compound  symmetry  system  method  remark  result  experiment
YHfPt2  P4/mmm  -  MACE-MPA-0 (machine-learned potential)  -  Hill shear modulus 27.93 GPa; isotropic Young's modulus in the Voigt–Reuss–Hill (VRH) scheme 77.76 GPa; elastic stiffness constant C11 174.1 GPa; elastic stiffness constant C12 111.7 GPa; elastic stiffness constant C13 85.56 GPa; elastic stiffness constant C33 170.4 GPa  -
In3Ga2AsSb4  #44  -  PET-MAD-S 1.6 (machine-learned potential)  -  Hill shear modulus 25.07 GPa; isotropic Young's modulus in the Voigt–Reuss–Hill (VRH) scheme 63.86 GPa; Voigt-Reuss-Hill Poisson ratio ν_VRH 0.274; estimated Vickers hardness (empirical correlation) 3.786 GPa; polycrystalline P-wave velocity 3.797 km/s; speed of sound (shear waves, polycrystal) 2.120 km/s  -
Ga5N2P2As  #44  -  MACE-MPA-0 (machine-learned potential)  -  Hill shear modulus 40.67 GPa; isotropic Young's modulus in the Voigt–Reuss–Hill (VRH) scheme 105.7 GPa; Voigt-Reuss-Hill Poisson ratio ν_VRH 0.300; estimated Vickers hardness (empirical correlation) 6.141 GPa; polycrystalline P-wave velocity 5.376 km/s; speed of sound (shear waves, polycrystal) 2.874 km/s  -
Cs2CdSbH  #11  -  PET-OMat-S (machine-learned potential)  -  Hill shear modulus 5.70 GPa; isotropic Young's modulus in the Voigt–Reuss–Hill (VRH) scheme 14.63 GPa; Voigt-Reuss-Hill Poisson ratio ν_VRH 0.283; polycrystalline P-wave velocity 2.141 km/s; speed of sound (shear waves, polycrystal) 1.177 km/s; elastic Debye temperature θD 113.8 K  -
RbTlZn2Sb2  #164  -  DFT-r2SCAN  -  Hill shear modulus 19.52 GPa; isotropic Young's modulus in the Voigt–Reuss–Hill (VRH) scheme 48.38 GPa; elastic stiffness constant C11 83.63 GPa; elastic stiffness constant C12 29.44 GPa; elastic stiffness constant C13 13.19 GPa  -
Ti3In  P4/mmm  -  HISS  doubtful: the cell is unstable against strain in DFT  Hill shear modulus 65.17 GPa; isotropic Young's modulus in the Voigt–Reuss–Hill (VRH) scheme 166.9 GPa; elastic stiffness constant C11 186.7 GPa; elastic stiffness constant C12 94.58 GPa; elastic stiffness constant C13 112.5 GPa; elastic stiffness constant C33 138.2 GPa  -
rutile (TiO2)  -  -  Buckingham (force field)  -  Hill shear modulus 116.5 GPa; isotropic Young's modulus in the Voigt–Reuss–Hill (VRH) scheme 300.3 GPa; structural energy difference relative to the Pbcn form -11.75 meV atom⁻¹; Voigt-Reuss-Hill Poisson ratio ν_VRH 0.289  shear modulus 111 GPa (rutile), Young's modulus 290 GPa (rutile), Poisson's ratio 0.28 (296 K, purity 99.6%, sample density 4.01 g/cm3)
LiRu3C  #221  -  SevenNet-l3i5 (machine-learned potential)  -  Hill shear modulus 41.57 GPa; isotropic Young's modulus in the Voigt–Reuss–Hill (VRH) scheme 118.2 GPa; elastic stiffness constant C11 425.5 GPa; elastic stiffness constant C12 167.3 GPa; elastic stiffness constant C44 14.66 GPa; Voigt-Reuss-Hill Poisson ratio ν_VRH 0.422  -
CrV2MoN4  #164  P-3m1 order with 9% unlike pairs  SevenNet-l3i5 (machine-learned potential)  -  Hill shear modulus 124.2 GPa; isotropic Young's modulus in the Voigt–Reuss–Hill (VRH) scheme 328.1 GPa; Γ-point frequency of the computational cell's topmost phonon branch 719.9 1/cm; E_rel (reference: P3m1 ordering, 9% unlike pairs) -0.996 meV atom⁻¹; Voigt-Reuss-Hill Poisson ratio ν_VRH 0.321; polycrystalline P-wave velocity 8.216 km/s  -
Ba2Au4Zn3Ga  #115  -  MACE-MPA-0 (machine-learned potential)  -  Hill shear modulus 16.23 GPa; isotropic Young's modulus in the Voigt–Reuss–Hill (VRH) scheme 44.02 GPa; elastic stiffness constant C11 82.87 GPa; elastic stiffness constant C12 22.39 GPa; elastic stiffness constant C13 45.25 GPa; elastic stiffness constant C33 67.78 GPa  -
NiCu  #221  -  DFT-PBEsol  doubtful: the cell is unstable against strain in DFT  Hill shear modulus 43.63 GPa; isotropic Young's modulus in the Voigt–Reuss–Hill (VRH) scheme 121.8 GPa; elastic stiffness constant C11 195.6 GPa; elastic stiffness constant C12 192.5 GPa; elastic stiffness constant C44 138.3 GPa; Voigt-Reuss-Hill Poisson ratio ν_VRH 0.395  Cu0.5Ni0.5 (alloy, Fm-3m): Young's modulus 200 GPa (film, homogeneous annealed foil, (111) texture, in-plane, microtensile test)
Al3In2P2Sb3  #8  -  PET-OMat-S (machine-learned potential)  -  Hill shear modulus 29.04 GPa; isotropic Young's modulus in the Voigt–Reuss–Hill (VRH) scheme 73.53 GPa; Voigt-Reuss-Hill Poisson ratio ν_VRH 0.266; estimated Vickers hardness (empirical correlation) 4.385 GPa; polycrystalline P-wave velocity 4.599 km/s; speed of sound (shear waves, polycrystal) 2.596 km/s  -